Computed values

With HSE, we obtain for In2Al2As3P (space group Fmm2) a calculated largest gap near E_F of 1.690 eV and a calculated energy gap between occupied and unoccupied states of 1.690 eV.
Calculations on a (11-20) slab of w-BN (6.4 Å thick layer) with HSE yield a VBM depth below vacuum of 7.35 eV.
With AM05, we obtain for a neutral Al-on-Ga antisite defect in Li2GaAlTe4 (space group I-4) (supercell of 32 atoms) a calculated largest gap near E_F of 1.766 eV and a calculated energy gap between occupied and unoccupied states of 1.766 eV.
Calculations on a sheet of GeBiSbTe4 (space group R3m) (1L) with r²SCAN (remark: doubtful) yield an electron affinity (EA) of 4.71 eV.
Calculations on Li2TaNbO6 (space group R3) with RPBE yield a calculated electronic band gap of 3.53 eV.
With rVV10, we obtain for VCrP2Se8 (space group C2) a V/N of 24.2 Å³/atom.
As measured, undoped AlAs (F-43m) has a band gap of 2.2 eV (0 K). Calculations on a neutral missing As atom in wurtzite AlAs (space group P63mc) (supercell of 72 atoms) with PBE0 yield a calculated largest gap near E_F of 0.926 eV, a calculated energy gap between occupied and unoccupied states of 0.897 eV and a largest on-site spin moment of 0.137 μB.
Calculations on a (11-20) slab of ordered InP0.8As0.2 (space group R3m) (6.4 Å thick layer) with AM05 yield an electron affinity (EA) of 4.32 eV.
With GGA-PBE, we obtain for a (001) slab of FeSi-type RuGe (4.9 Å thick layer) a ⟨d_NN⟩ of 2.413 Å, a film thickness (nucleus to nucleus) of 3.113 Å and a shortest nearest-neighbor distance of 2.413 Å.
With GGA-PBEsol, we obtain for the (010) surface of MnP-type PdGe (space group Pnma) (3.6 Å film) a work function of 4.80 eV.
With PET-OMat-S+D3(BJ) (machine-learned potential), we obtain for a neutral Zn vacancy in MgCdZnO3 (space group P3m1) (24-atom cell, from the pure elements) a ΔE_f of 5.59 eV.
Calculations on CdZn3SO3 (space group Pm) with PBE+U (remark: doubtful: it includes the strain energy of another functional's geometry) yield a ΔH_mix relative to CdZn3O4 (Amm2) and CdZn3S4 (Amm2) of 38.44 meV atom⁻¹.